{"formula": "aqueous half-reaction [WO4]²⁻ + 2 H2O + H⁺ + e⁻ ⇌ [WO(OH)5]²⁻", "xc": "LC-ωPBE-D3(BJ)/SMD//B3LYP-D4 with no outer waters", "remark": "the same calculation in ωB97M-V/SMD missed its lab check; the method's mean absolute error on like measurements is 0.44 V", "E° vs SHE [V]": -1.05}
{"formula": "SiMeCl3 adsorbed on hydroxylated monoclinic HfO2(-111), with 2.3 terminal OH and 2.3 bridging OH per nm²", "case": "0.76 intact molecules per nm²", "xc": "RPBE-D3//r²SCAN+rVV10", "remark": "not checked against measurements; at best metastable, as a reacted form is lower in r2SCAN+rVV10", "ΔE_ads (negative means binding) [eV]": -0.89}
{"formula": "gas-phase dissociation V(NEtMe)2⁺ → V(NEtMe)⁺ (rearranged) + NEtMe", "xc": "ωB97M-V//ωB97X-D3(BJ)", "remark": "not checked against measurements", "dissociation energy D_0 [eV]": 3.28}
{"formula": "the bcc W(110) / MnP-type PtSi(010) junction", "case": "listed from the bottom up, matched at 14:3 surface cells, strained by up to 1.8%, each crystal's close-packed rows turned from the last one's by 6°", "xc": "DFT (PBEsol)", "remark": "the same calculation in r2SCAN missed its lab check; an idealized interface; a lower structure may exist", "Wad of the W/PtSi interface with W below [J m-2]": 3.96}
{"formula": "an isolated pair of neutral Mn and In atoms", "case": "lowest electronic state found, the interaction energy over the bare nuclei's repulsion", "xc": "scalar-relativistic r²SCAN", "remark": "not checked against measurements", "interatomic screening function at 0.3 Å separation": 0.134, "interatomic screening function at 0.35 Å separation": 0.105, "interatomic screening function at 0.4 Å separation": 0.0839, "interatomic screening function at 0.45 Å separation": 0.0682, "interatomic screening function at 0.5 Å separation": 0.0558, "interatomic screening function at 0.6 Å separation": 0.0359}
{"formula": "InGaZnO4", "sg": "P2/m", "case": "vacancy of In next to interstitial H, Ga and Zn ordered in rows, charge -1, spin 1/2, on the In site with 6 O at a mean 2.19 Å, about Cs symmetry, nucleus: Ga with 5 O at 1.87 to 2.17 Å, 4.8 Å from the atom with the most spin, mean of 2 alike", "xc": "r²SCAN on HSE06 geometries", "⁶⁹Ga quadrupole coupling constant [MHz]": 8.29, "net spin within the atom's Voronoi cell [electrons]": 0.000}
{"formula": "CCHC(C)O* → CCC(C)O* + H* on Mo(321)", "xc": "harmonic transition-state theory on RPBE//rev-vdW-DF2", "log10 k_fwd (s⁻¹) at 200 °C": 4.3, "log10 k_fwd (s⁻¹) at 300 °C": 5.9, "log10 k_fwd (s⁻¹) at 400 °C": 7.0, "log10 of the backward rate constant in site⁻¹ s⁻¹ at 300 °C and unit coverages": 4.8}
{"formula": "F on O's site in amorphous In-Ga-Zn oxide (In:Ga:Zn = 1:3:2)", "case": "at an O site originally bonded to Ga at 1.87 Å, Ga at 1.87 Å, Ga at 1.88 Å, Fermi level at the conduction band minimum, against ½F2 and ½O2", "xc": "r2SCAN meta-GGA", "remark": "a learned potential made the glass; not checked against measurements; one site in one model; in a larger cell the conduction band may take its electrons", "energy of formation for charge state -1 [eV]": 1.69}
{"formula": "zinc-blende InP", "sg": "F-43m", "case": "O on P's site, neutral, 1 unpaired electron, 1e20 defects/cm³", "xc": "HSE06 (partly with r²SCAN force constants) + T-matrix and Boltzmann transport", "remark": "the same calculation in r2SCAN missed its lab check; leaves out scattering by the defect's spin or reorientation", "κL (300 K, defect mass perturbation only) [W/mK]": 69.1, "lattice thermal conductivity at 300 K with defect scattering from force-constant changes only [W/mK]": 46.5}
{"formula": "amorphous Si3N4 with 4.3 NH2 and 4.3 NH per nm²", "case": "reaction [C6H4N3]* + MoO2Cl2 → Cl* + [C6H4N3]MoO2Cl at a full inhibitor layer of benzotriazole (bound by benzotriazole + NH2* → C6H4N3* + NH3; 3.4 per nm²), less one molecule per cell,, 1.16 nm² cell, gas at 10 Pa", "xc": "transition-state theory on optB88-vdW//r²SCAN+rVV10", "remark": "not checked against measurements; its edge-sharing tetrahedra may be unusually reactive; one patch of a glass that a learned potential made; the slab has a lower form; with estimated vibrations", "base-10 logarithm of the product desorption rate constant in s⁻¹ at 400 °C": 12.0}
{"formula": "GaN in the flat-layer P6_3/mmc-type hexagonal structure (planarity imposed), 16.7% of cation sites occupied by Y", "case": "0 GPa, Ga40Y8N48 quasirandom supercell, single configuration", "xc": "r²SCAN+rVV10", "average effective coordination number of Ga": 3.6, "average bond distance of Ga to its bonded neighbors [Å]": 1.964, "average effective coordination number of Y": 4.7, "average bond distance of Y to its bonded neighbors [Å]": 2.239, "average effective coordination number of N": 3.5, "average bond distance of N to its bonded neighbors [Å]": 1.988}
{"formula": "substitutional Cl on the O site in amorphous In-Ga-O (In:Ga = 2:1)", "case": "oxygen position formerly bound to four indium atoms at 2.16, 2.17, 2.25 and 2.30 Å, Fermi level at the bottom of the conduction band, relative to half a molecule each of Cl2 and O2", "xc": "HSE06 (relaxed in HSE06)", "remark": "a learned potential made the glass; not checked against measurements; one site in one model; may include the glass's own relaxation", "energy of formation for charge state +1 [eV]": 1.90, "energy of formation for charge state -1 [eV]": 4.25}
{"formula": "clean (0001) facet of α-phase Al2O3", "case": "ordered monolayer of the thiol C2H6S (R-SH → RS* + H*, R = ethyl, H* on a surface anion), surface density 2.56 molecules per nm², 1 in each cell", "xc": "rev-vdW-DF2", "remark": "not checked against measurements", "ΔE_rxn per molecule (vs uncoated surface + gas, negative if favourable) [eV]": -1.57, "SAM formation energy per area vs the unfunctionalized surface and gas-phase precursor (favorable when negative) [eV/nm²]": -4.0}
{"formula": "pristine (101) face of TiO2 in the anatase structure", "case": "ordered monolayer of the amine C12H27N (R-NH2 → RNH2*, R = dodecyl), surface density 3.45 molecules per nm², 2 in each cell", "xc": "rev-vdW-DF2", "remark": "this kind of calculation missed its lab check; such tilts were far too large", "average cant angle of the tails, measured from the surface normal [degrees]": 51}
{"formula": "AlH3 adsorbed on CoAl(110) exposing both Al and Co atoms", "xc": "rev-vdW-DF2", "remark": "this method missed its lab check", "binding energy to the surface (negative if bound) [eV]": -3.63, "energy of formation from Al(s) and H2(g) [eV]": -2.25}
{"formula": "gas-phase reaction Cu(acac)(CNMe) → Cu(acac) + CNMe", "case": "CNMe: methyl isocyanide, acac: acetylacetonato", "xc": "r²SCAN-D4//PBE0-D3(BJ)", "remark": "this method missed its lab check", "bond strength as the dissociation enthalpy at T = 298 K [kJ mol⁻¹]": 213.1}
{"formula": "4H-SiC", "case": "N_i, 4H polytype, charge -1, C1 symmetry, local vibrational mode: the 2nd highest of 2", "xc": "r2SCAN meta-GGA", "remark": "may lie within the host's longitudinal optical band", "harmonic vibrational frequency [1/cm]": 988, "ν̃_harm (¹⁴N → ¹⁵N at the defect's N) [1/cm]": 981, "harmonic wavenumber for ¹²C → ¹³C isotopic substitution at a site 1.44 Å from the N atom of the defect [1/cm]": 975}
{"formula": "gas-phase dissociative ionization e⁻ + BMe2Cl → BMeCl + CH3⁺ + 2 e⁻", "xc": "r²SCAN-D4//ωB97X-D3(BJ)", "remark": "not checked against measurements", "thermochemical onset at 0 K [eV]": 14.28}
{"formula": "aqueous [NbF7]²⁻", "case": "capped trigonal prismatic, singlet", "xc": "B3LYP-D4/C-PCM with no outer waters", "shortest niobium–fluorine bond length [Å]": 1.966, "maximum Nb–F bond length [Å]": 2.001}
{"formula": "CH3 on the Si-terminated (111) surface of C54-phase TiSi2", "xc": "rev-vdW-DF2", "remark": "this method missed its lab check on binding energies", "harmonic Gibbs free energy of adsorption at 10 Pa and 200 °C [eV]": -0.93, "harmonic Gibbs free energy of adsorption at 10 Pa and 300 °C [eV]": -0.68, "harmonic Gibbs free energy of adsorption at 10 Pa and 400 °C [eV]": -0.44}
{"formula": "H-covered Si(001)-2×1, strained by +1.5% in its plane", "case": "reaction SiH2(g) + H* → SiH3* (insertion in a surface bond) at a surface Si atom, 2.44 nm² cell", "xc": "HSE06-D3(BJ)//r²SCAN+rVV10", "remark": "not checked against measurements; a structure isn't fully relaxed", "E_rxn (product vs. separated reactants) [eV]": -3.04}
{"formula": "c-BN", "case": "C_B, net charge -1, off-centre C in the optimised geometry", "xc": "HSE06 hybrid DFT", "d(C–N) for the 4th closest N atom among the neighbours of C and of its initial site [Å]": 2.34, "C–N bond-stretching force constant (4th closest N atom among the neighbours of C and of its original site) [eV/Å²]": 1.3}
{"formula": "non-crystalline In–Ga–Zn oxide with [In]:[Ga]:[Zn] = 3:1:2", "case": "Ga atom (bonded to 4 O at 1.82 to 1.87 Å) (the higher in coupling of 2 such), defect-free, melt-quenched sample 5", "xc": "LAK on r²SCAN geometries", "remark": "such values missed their lab check; a learned potential made the glass", "nuclear quadrupole coupling constant C_Q of ⁷¹Ga [MHz]": 12.0}
{"formula": "C", "sg": "Fd-3m, No. 227", "case": "F_C, neutral charge state, 1 unpaired electron, defect concentration 1 × 10²⁰ cm⁻³, T = 300 K, RTA", "xc": "HSE06 (partly with r²SCAN force constants) + T-matrix and Boltzmann transport", "remark": "the same calculation in r2SCAN missed its lab check; leaves out scattering by the defect's spin or reorientation; from a small supercell, whose images affect the defect strongly", "upper cutoff frequency for 50% of the cumulative phonon thermal conductivity [THz]": 5.1, "phonon mean-free-path threshold below which 50% of heat conduction occurs [nm]": 2500}
{"formula": "HfN", "sg": "Fm-3m, No. 225", "case": "vacancy-assisted silicon migration, substitutional on the N site, paired with V_N", "xc": "RPBE on r²SCAN geometries", "remark": "not checked against measurements", "solute–vacancy binding enthalpy at 0 K (positive when the pair is bound) [eV]": 0.20}
{"formula": "the reaction SiH3N(C(CH3)(NCH3))(CH3)* → Me-amd* + SiH3* on Ru(0001)", "case": "Me-amd: N,N'-dimethylacetamidinate", "xc": "RPBE//rev-vdW-DF2", "remark": "it probably has a faster way to split; only an estimate, as no saddle converged; a reactant or product has no intact minimum", "transition-state energy referenced to the vapor-phase reactant [eV]": -1.14}
{"formula": "dissociation of HfF2(OH) into HfF(OH) and F in the gas phase", "xc": "B2GP-PLYP-D3(BJ)//ωB97X-D3(BJ)", "remark": "not checked against measurements", "bond dissociation energy D_0 [eV]": 6.66}
{"formula": "ordered Hf0.5Zr0.5O2", "sg": "Pc, No. 7", "case": "O_i, polar orthorhombic phase, Hf and Zr in alternate (001) planes, charge -2, atom: Hf with 8 O at 2.06 to 2.32 Å, 2.1 Å from the defect", "xc": "r²SCAN ΔSCF", "remark": "such values missed their lab check, which had only other elements; the frozen core may make Hf's shifts 10 to 20% too large", "ΔEB(Hf 4f) relative to the perfect crystal [eV]": -0.54, "initial-state component of the hafnium 4f XPS chemical shift, referenced to the defect-free host [eV]": -0.48, "final-state contribution to the Hf 4f core-level shift relative to the perfect crystal [eV]": -0.06}
{"formula": "N at the Σ9 (221)[1-10] symmetric tilt grain boundary in fcc Ir", "case": "one solute atom per 0.89 nm²", "xc": "r2SCAN meta-GGA", "remark": "only its sign was checked against measurements", "Rice-Wang strengthening energy per solute atom (positive = strengthening, negative = embrittling), solute in its most stable site on either fracture surface [eV]": -2.32, "change in work of separation per area, solute in the most favourable surface site on either side of the fracture [J m-2]": -0.42}
{"formula": "AlN(10-10) with Al-NH2 and N-H surface groups, one on each top Al and N atom", "case": "reaction N-H* + SiH2Cl2 → N-SiH2Cl* + HCl (first ligand exchange), 0.93 nm² supercell", "xc": "RPBE//r²SCAN+rVV10", "remark": "not checked against measurements", "adsorption energy before reaction (negative if bound) [eV]": 0.29, "reaction energy from separated reactants to separated products [eV]": 0.59, "reaction energy from separated reactants to separated products, best site found [eV]": 0.50, "energy change from separated reactants to products still adsorbed on the surface [eV]": 0.39, "E_des of the gaseous product [eV]": 0.20}
{"formula": "near-interfacial V_O defect with one S atom added, a-HfO2 on a-In2O3", "case": "1.0 Å from interface 1 on the amorphous HfO2 side", "xc": "HSE06 hybrid DFT", "remark": "one site in one model", "total spin moment in charge state +3 [Bohr magnetons]": 1, "nearest-neighbor distance of the S atom, to O, charge state +3 [Å]": 1.547, "IAO charge on the sulfur atom (q = +3) [e]": 0.53, "largest atomic Hirshfeld spin population, on S, charge state +3 [Bohr magnetons]": 0.52}
{"formula": "the gas-phase reaction CH3CH2CCH → CH3CHCCH + H", "xc": "PBE0-D3(BJ)", "remark": "not checked against measurements", "ΔHr(T = 298 K) [kJ mol⁻¹]": 346.4, "reaction entropy ΔS at T = 298 K and p = 1 bar [J/(mol K)]": 126}